DFT results

r2SCAN on HSE06 geometries predicts that the S(O) defect in cubic indium(III) oxide (charge +1, spin 1/2, about C1 symmetry, nucleus: O with 4 In at 2.23 to 2.34 Å and 1 S at 2.38 Å, 2.38 Å from the atom with the most spin) (remark: this charge is never the stable one; in a test radical the isotropic part was over 25% off the all-electron value) has an isotropic ¹⁷O hyperfine coupling a of -107 MHz and an axial ¹⁷O hyperfine coupling b (A∥ = a + 2b) of -61.1 MHz. PBEsol on HSE06 geometries gives interstitial Fe in monoclinic HfO2 (P21/c) (charge 0, spin 1, about C1 symmetry, nucleus: O with 1 Fe at 2.02 Å and 3 Hf at 2.11 to 2.17 Å, 2.02 Å from the atom with the most spin) an isotropic ¹⁷O hyperfine coupling a of -8.49 MHz, an axial ¹⁷O hyperfine coupling b (A∥ = a + 2b) of -3.45 MHz, a quadrupole coupling eQVzz/h of ¹⁷O of -2.05 MHz and a net spin on the atom (in its Voronoi cell) of 0.032 electrons. hybrid DFT (HSE06) gives the O(i) defect in cassiterite (tin dioxide) (charge +1, spin 1/2, about C1 symmetry, nucleus: O with 3 Sn at 2.05 to 2.10 Å, 2.67 Å from the atom with the most spin) an isotropic ¹⁷O hyperfine coupling a of -3.60 MHz, an axial ¹⁷O hyperfine coupling b (A∥ = a + 2b) of -2.14 MHz, a quadrupole coupling eQVzz/h of ¹⁷O of 6.74 MHz, a field-gradient asymmetry η of 0.32, a net spin on the atom (in its Voronoi cell) of 0.011 electrons and a net s spin on the atom (in its PAW sphere) of 0.001 electrons. DD-PBE0 on HSE06 geometries gives the H(i)–C(O) pair in alpha-aluminum oxide (charge 0, spin 1/2, about C1 symmetry, nucleus: O with 4 Al at 1.86 to 1.99 Å, 2.72 Å from the atom with the most spin) an isotropic ¹⁷O hyperfine coupling a of -13.8 MHz, an axial ¹⁷O hyperfine coupling b (A∥ = a + 2b) of -5.71 MHz, a quadrupole coupling eQVzz/h of ¹⁷O of 2.53 MHz and a net spin on the atom (in its Voronoi cell) of 0.033 electrons. hybrid DFT (HSE06) predicts that Mg on Si's site next to a vacancy of O in α-quartz SiO2 (P3221) (charge +1, spin 1/2, about C1 symmetry, nucleus: O with 2 Si at 1.59 to 1.61 Å, 2.56 Å from the atom with the most spin) (remark: HSE06, which gave the structure, may spread the hole too far) has an isotropic ¹⁷O hyperfine coupling a of -5.68 MHz, an axial ¹⁷O hyperfine coupling b (A∥ = a + 2b) of -6.22 MHz, a quadrupole coupling eQVzz/h of ¹⁷O of -4.99 MHz, a field-gradient asymmetry η of 0.19, a net spin on the atom (in its Voronoi cell) of 0.031 electrons and a net s spin on the atom (in its PAW sphere) of 0.001 electrons. hybrid DFT (HSE06) predicts that N on O's site in alpha-quartz GeO2 (P3121) (charge 0, spin 1/2, about C1 symmetry, nucleus: O with 2 Ge at 1.74 to 1.75 Å, 2.89 Å from the atom with the most spin) has an isotropic ¹⁷O hyperfine coupling a of -5.83 MHz, an axial ¹⁷O hyperfine coupling b (A∥ = a + 2b) of -3.90 MHz, a quadrupole coupling eQVzz/h of ¹⁷O of -7.52 MHz, a field-gradient asymmetry η of 0.54, a net spin on the atom (in its Voronoi cell) of 0.020 electrons and a net s spin on the atom (in its PAW sphere) of 0.001 electrons. PBEsol on HSE06 geometries gives the Se(O) defect in zinc oxide (charge +1, spin 1/2, about C1 symmetry, nucleus: O with 4 Zn at 1.92 to 2.00 Å, 3.25 Å from the atom with the most spin) an isotropic ¹⁷O hyperfine coupling a of -2.54 MHz, an axial ¹⁷O hyperfine coupling b (A∥ = a + 2b) of -4.82 MHz, a quadrupole coupling eQVzz/h of ¹⁷O of -1.32 MHz and a net spin on the atom (in its Voronoi cell) of 0.030 electrons. PBEsol on HSE06 geometries gives the Ga(i) defect in IGZO (P2/m) (Ga and Zn ordered in rows, charge +2, spin 1/2, about Cs symmetry, nucleus: O with 1 Zn at 2.04 Å and 3 In at 2.10 to 2.16 Å, 2.1 Å from the atom with the most spin, mean of 2 alike) (remark: this charge is never the stable one) an isotropic ¹⁷O hyperfine coupling a of -61.3 MHz, an axial ¹⁷O hyperfine coupling b (A∥ = a + 2b) of -9.63 MHz and a net spin on the atom (in its Voronoi cell) of 0.069 electrons. DD-PBE0 on HSE06 geometries predicts that the O(i) defect in monoclinic zirconium dioxide (P21/c) (charge -1, spin 1/2, about C1 symmetry, nucleus: O with 3 Zr at 2.06 to 2.12 Å, 4.46 Å from the atom with the most spin) (remark: this charge is never the stable one) has an isotropic ¹⁷O hyperfine coupling a of -5.06 MHz, an axial ¹⁷O hyperfine coupling b (A∥ = a + 2b) of -3.14 MHz, a quadrupole coupling eQVzz/h of ¹⁷O of -0.76 MHz and a net spin on the atom (in its Voronoi cell) of 0.018 electrons. PBEsol on HSE06 geometries gives the Vac(Si)–Vac(O) pair in zircon-type hafnium silicate (charge -3, spin 1/2, about Cs symmetry, nucleus: O with 2 Hf at 1.92 to 1.98 Å, 4.51 Å from the atom with the most spin) an isotropic ¹⁷O hyperfine coupling a of -4.02 MHz, an axial ¹⁷O hyperfine coupling b (A∥ = a + 2b) of -2.98 MHz, a quadrupole coupling eQVzz/h of ¹⁷O of 1.52 MHz and a net spin on the atom (in its Voronoi cell) of 0.040 electrons. DD-PBE0 on HSE06 geometries gives the H(i)–H(i) pair in rutile (titanium dioxide) (charge 0, spin 1, about C1 symmetry, nucleus: O with 3 Ti at 1.87 to 2.02 Å, 2.02 Å from the atom with the most spin, mean of 2 alike) an isotropic ¹⁷O hyperfine coupling a of 2.72 MHz, an axial ¹⁷O hyperfine coupling b (A∥ = a + 2b) of -1.34 MHz and a net spin on the atom (in its Voronoi cell) of 0.014 electrons. PBEsol on HSE06 geometries predicts that P on O's site in beta-Ga2O3 (C2/m) (charge +2, spin 1/2, on the O site with 3 Ga at a mean 1.91 Å, about C1 symmetry, nucleus: O with 1 P at 1.64 Å and 2 Ga at 1.95 to 2.23 Å, 1.64 Å from the atom with the most spin) (remark: this charge is never the stable one) has an isotropic ¹⁷O hyperfine coupling a of -5.72 MHz, an axial ¹⁷O hyperfine coupling b (A∥ = a + 2b) of -16.0 MHz, a quadrupole coupling eQVzz/h of ¹⁷O of -5.33 MHz and a net spin on the atom (in its Voronoi cell) of 0.094 electrons. PBEsol on HSE06 geometries gives interstitial N in HfZrO4 (Pc) (polar orthorhombic phase, Hf and Zr in alternate (001) planes, charge 0, spin 1/2, about C1 symmetry, nucleus: O with 2 Zr at 2.01 to 2.22 Å and 1 Hf at 2.14 Å, 2.53 Å from the atom with the most spin) an isotropic ¹⁷O hyperfine coupling a of -8.01 MHz, an axial ¹⁷O hyperfine coupling b (A∥ = a + 2b) of -5.59 MHz and a net spin on the atom (in its Voronoi cell) of 0.035 electrons.